crystal & space group & case & experiment & theory & result \\
\hline
tetragonal TiNbV2Pd12 & I4/mmm, #139 & - & - & DFT-PBEsol & density 10.90 g/cm³; mean distance to the nearest neighbour 2.729 Å; lattice constant a 5.473 Å; lattice constant c 15.47 Å; mean distance from the Nb site to its 12 nearest neighbours 2.737 Å \\
monoclinic BeSnPSb & Cc, #9 & - & - & DFT-r2SCAN & density 4.921 g/cm³; mean distance to the nearest neighbour 2.351 Å; lattice constant a 8.137 Å; lattice constant b 8.130 Å; lattice constant c 6.983 Å; β of the conventional cell 125.0 ° \\
rhombohedral Ti5V2 & R-3m, #166 & - & - & DFT-r2SCAN & density 4.989 g/cm³; mean distance to the nearest neighbour 2.645 Å; lattice constant a 4.450 Å; lattice constant c 19.86 Å; mean distance from the Ti site to its first shell of neighbours 2.901 Å \\
Hf7NbC2N2 & Pmm2 & - & - & DFT-r2SCAN & density 12.46 g/cm³; mean distance to the nearest neighbour 2.229 Å; lattice constant a 3.263 Å; lattice constant b 7.594 Å; lattice constant c 7.496 Å; mean distance from the Nb site to its 3 nearest neighbours 2.210 Å \\
cubic Mn3Ni & Pm-3n, #223 & - & - & DFT-PBEsol & density 8.979 g/cm³; mean distance to the nearest neighbour 2.242 Å; lattice constant a 4.356 Å; mean distance from the Mn site to its 14 nearest neighbours 2.531 Å \\
Ga7P6Sb & R3m & - & - & DFT-r2SCAN & density 4.420 g/cm³; mean distance to the nearest neighbour 2.373 Å; lattice constant a 3.920 Å; lattice constant c 67.40 Å; mean distance from the Ga site to its 4 nearest neighbours 2.404 Å \\
orthorhombic TlF & Cmcm, #63 & - & TlF (Pbcm): density = 8.23 g/cm³ (277 K) & r²SCAN+rVV10 & density 8.566 g/cm³; mean distance to the nearest neighbour 2.436 Å; lattice constant a 3.614 Å; lattice constant b 12.96 Å; lattice constant c 3.699 Å; shortest distance from Tl to another atom 2.436 Å \\
tetragonal Zn4NiAgGa2 & P4/mmm, #123 & - & - & DFT-r2SCAN & density 7.945 g/cm³; mean distance to the nearest neighbour 2.551 Å; lattice constant a 4.782 Å; lattice constant c 5.188 Å; mean distance from the Ag site to its 10 nearest neighbours 2.711 Å \\
Sn2Si3 & Imma & - & - & DFT-r2SCAN & density 4.188 g/cm³; mean distance to the nearest neighbour 2.487 Å; lattice constant a 4.128 Å; lattice constant b 4.160 Å; lattice constant c 29.71 Å; mean distance from the Sn site to its 4 nearest neighbours 2.626 Å \\
monoclinic Ti2Si2O7 & C2/m, #12 & - & - & DFT-PBEsol & density 3.612 g/cm³; lattice constant a 6.321 Å; lattice constant b 8.111 Å; lattice constant c 4.831 Å; β of the conventional cell 101.6 °; mean distance from the Ti site to its 6 nearest neighbours 2.061 Å \\
tetragonal Y2SiWO8 & I-4, #82 & - & - & DFT-HSE06 & density 6.187 g/cm³; mean distance to the nearest neighbour 1.822 Å; lattice constant a 5.035 Å; lattice constant c 10.96 Å; mean distance from the W site to its 4 nearest neighbours 1.790 Å \\
monoclinic In3CdBi & P21/m, #11 & - & - & DFT-PBEsol & density 8.494 g/cm³; mean distance to the nearest neighbour 3.174 Å; lattice constant a 4.689 Å; lattice constant b 4.993 Å; lattice constant c 11.34 Å; β of the conventional cell 101.4 ° \\
trigonal Mg3Pd4Hg2 & P-3m1, #164 & - & - & DFT-r2SCAN & density 9.829 g/cm³; mean distance to the nearest neighbour 2.727 Å; lattice constant a 4.553 Å; lattice constant c 8.467 Å; mean distance from the Hg site to its 14 nearest neighbours 2.977 Å \\
Mo2WCo3AlGe2 & Pm & - & - & DFT-PBEsol & density 10.22 g/cm³; mean distance to the nearest neighbour 2.412 Å; lattice constant a 6.133 Å; lattice constant b 3.609 Å; lattice constant c 6.136 Å; β of the conventional cell 119.8 ° \\
orthorhombic BiGa2AlN4 & Fmm2, #42 & - & - & DFT-HSE06 & density 6.880 g/cm³; mean distance to the nearest neighbour 1.974 Å \\
cubic FeSi & Pm-3m, #221 & -1.5% [001] uniaxial strain & unstrained FeSi (P213): density = 6.16 g/cm³ (X-ray) & DFT-r2SCAN & density 6.934 g/cm³; mean distance to the nearest neighbour 2.355 Å; shortest distance from Si to its first shell of neighbours 2.355 Å; longest distance from Si to its first shell of neighbours 2.355 Å; mean transverse strain 0.339 % \\